Calculated properties

| Formula | Case | Method | Remark | Result |
|---|---|---|---|---|
| H-terminated Si(001)-(2×1) under −3.0% biaxial strain | reaction Si2H6(g) + H* → SiH3* + SiH4(g) (exchange with a surface group; the molecule's Si atom gives one of its own H atoms to the leaving group, and takes the surface's) at a surface Si atom, surface cell area 2.22 nm² | transition-state theory on ωB97M-V//r2SCAN+rVV10 with a CCSD(T) cluster correction | not checked against measurements | log10 of the rate of crossing the barrier in s⁻¹ (from the gas at 1 Torr, per free site, 400 °C) -9.6; log10 of the rate of crossing the barrier in s⁻¹ (from the gas at 1 Torr, per free site, 600 °C) -6.7; log10 of the rate of crossing the barrier in s⁻¹ (from the gas at 1 Torr, per free site, 800 °C) -4.9; log10 of the rate of crossing the barrier in s⁻¹ (from the gas at 1 Torr, per free site, 1000 °C) -3.6; log10 of the rate constant of crossing the barrier in s⁻¹ (from the adsorbed state, 400 °C) -1.8; log10 of the rate constant of crossing the barrier in s⁻¹ (from the adsorbed state, 600 °C) 1.6 |
| α-cristobalite SiO2(101) with single silanols (one OH per surface Si) at 4.9 per nm² | reaction O-Sn(NMe2)3* + H2O → O-Sn(NMe2)2(OH)* + HNMe2 (co-reactant's ligand exchange; following O-H* + Sn(NMe2)4 → O-Sn(NMe2)3* + HNMe2; the grafted Sn is bonded to one O of the surface), surface cell area 1.63 nm² | transition-state theory on ωB97M-V//r2SCAN+rVV10 | r2SCAN+rVV10 missed its lab check on barriers; a barrierless path may exist; a lower path may exist; the products lie above the transition state | log10 of the rate of crossing the barrier in s⁻¹ (from the gas at 1 Torr, per free site, 200 °C) 5.1; log10 of the rate of crossing the barrier in s⁻¹ (from the gas at 1 Torr, per free site, 300 °C) 4.4; log10 of the rate of crossing the barrier in s⁻¹ (from the gas at 1 Torr, per free site, 400 °C) 4.0; log10 of the rate constant of crossing the barrier in s⁻¹ (from the adsorbed state, 100 °C) 8.0; log10 of the rate constant of crossing the barrier in s⁻¹ (from the adsorbed state, 200 °C) 8.8; log10 of the rate constant of crossing the barrier in s⁻¹ (from the adsorbed state, 300 °C) 9.3 |